Q: What does r²SCAN give for a trigonal Cu₂Ir(0001) slab [P3̄m1] (film thickness 6.3 Å)?
A: The mean NN distance is 2.629 Å, the distance between the top and bottom atomic planes of the slab is 4.284 Å and the shortest nearest-neighbor distance is 2.629 Å.

Task: estimate the EAM (force field) result for WMo8 [I4/mmm].
Answer: bulk modulus B 274 GPa

Q: What does r²SCAN give for a B atom occupying a Cu lattice site in chalcopyrite CuGaS2 [I-42d, #122] (1 in 8)?
A: The calculated E_gap (HOMO-LUMO) is 0.000 eV.

Q: What does r²SCAN give for the (100) surface of Li2CdSiS4 [I-4] (8.4 Å film)?
A: The EA is 2.77 eV.

Q: What does r²SCAN give for rhombohedral Y₂GeCl₂ [R3̄m] (remark: doubtful: it includes the strain energy of another functional's geometry)?
A: The ΔHf is -1.93 eV/atom.

Q: What does SCAN+rVV10 give for the Hᵢ⁰ defect in monoclinic TiHfGe₂O₈ [P2] (vs. pure elements, 24 atoms/cell) (remark: doubtful: it includes the strain energy of another functional's geometry)?
A: The formation energy E_f is 1.11 eV.

Q: What does GGA-PBEsol give for a tetragonal IrCr(101) slab [P4/mmm] (film thickness 6.4 Å) (remark: doubtful)?
A: The net spin moment is 0.32 Bohr magnetons per atom.

Q: What does HSE give for monoclinic Sn₂K₂S₅ [C2/c]?
A: The calculated maximum gap around the Fermi energy is 2.406 eV and the calculated E_gap (HOMO-LUMO) is 2.406 eV.
Measurements on Sn2K2S5 (C2/c) find a band gap of 2.36 eV (monoclinic).

Task: estimate the PET-OMat-S (machine-learned potential) result for Sr3Au6Zn3Al2Ga [F222].
Answer: shear sound speed (polycrystalline) 1.254 km/s and ΘD (elastic) 150.5 K

Task: estimate the r²SCAN result for a neutral B vacancy in CaRh2B2 [Fddd] (30-atom cell).
Answer: mean outward NN displacement Δr around the defect -0.021 Å and largest displacement magnitude among host-lattice atoms 0.091 Å

Q: What does DFT-LDA give for a sheet of Co2Te2ClBr [Pmm2] (1 layer) (remark: doubtful: it includes the strain energy of another functional's geometry)?
A: The ΔHf is -0.43 eV/atom.

Task: estimate the HSE result for Te substituting for S (site 2 of 3) in Cu2CdSiS4 [Pmn21] (1 in 16).
Answer: lattice constant a 7.703 Å, b lattice parameter 6.535 Å, c-axis lattice parameter 6.345 Å, avg. dopant–NN distance (4 neighbors) 2.576 Å and relative variation of the volume per atom 2.426 %

Q: What does HISS give for the Cl_C defect in tetragonal Zn₂Ru₂YC [P4/mmm] (1 out of 4)?
A: The average DOS within approximately ±0.4 eV of the Fermi level is 0.272 states/eV per atom.

Task: estimate the GGA-PBEsol result for a monoclinic In₄S₃Se₃(100) slab [C2] (film thickness 9.8 Å).
Answer: EA 5.04 eV

Q: What does PET-MAD-S 1.6 (machine-learned potential) give for a rhombohedral BeCs₄P₂(112̄0) slab [R3̄m] (film thickness 6.0 Å)?
A: The surface energy is 0.19 J m⁻².

Task: estimate the HSE06+D3 result for monoclinic MoW₂Se₃STe₂ [Cm].
Answer: average volume per atom 21.3 Å^3/atom

Task: estimate the GGA-PBEsol result for cubic NbFeF₆ [Fm3̄m].
Answer: average DOS within approximately ±0.4 eV of the Fermi level 0.565 states/eV per atom, electron spin polarization in an energy window around EF -98.70 % and largest single-site spin moment (m_max) 3.456 μB

Task: estimate the r²SCAN+rVV10 result for a monoclinic Sn₃Ni₃Au(010) slab [Cm] (film thickness 8.0 Å).
Answer: work function φ 4.63 eV

Q: What does DSH give for tetragonal GaInPAs [P4̄m2]?
A: The calculated maximum gap around the Fermi energy is 1.343 eV and the calculated E_gap (HOMO-LUMO) is 1.343 eV.

Q: What does PET-OMat-S (machine-learned potential) give for the (11-20) surface of YZrCu2Ga2 [P-6m2] (8.5 Å film)?
A: The surface energy is 1.51 J m⁻².

Task: estimate the optPBE-vdW result for a cubic GaAu₂Mn(110) slab [Fm3̄m] (film thickness 8.9 Å).
Answer: average DOS within approximately ±0.2 eV of the Fermi level 0.499 states/eV per atom, electron spin polarization in an energy window around EF -25.94 % and largest single-site spin moment (m_max) 4.024 μB

Q: What does MS-B86bl give for a tetragonal Sc₅SiS₄(110) slab [I4/m] (film thickness 5.8 Å)?
A: The average DOS within approximately ±0.2 eV of the Fermi level is 0.428 states/eV per atom.

Q: What does r²SCAN give for BaGa2Se4 [Cccm]?
A: The ΔHf is -1.28 eV/atom.

Task: estimate the HSE result for the Al_Ti defect in cubic PtTi₃ [Pm3̄n] (1 out of 24).
Answer: average DOS within approximately ±0.4 eV of the Fermi level 0.778 states/eV per atom